{"compound": "CH2CH(O)CHCH* → CH2CH(O)CHC* + H* on Ir(111)", "method": "rev-vdW-DF2", "d_TS(C-H), breaking bond [Å]": 1.43, "imaginary frequency of the transition state (magnitude, rigid slab) [cm^-1]": 684, "net QTAIM charge on the adsorbate in the transition state [e]": -0.75, "change in forward activation energy on including zero-point energy [eV]": -0.11}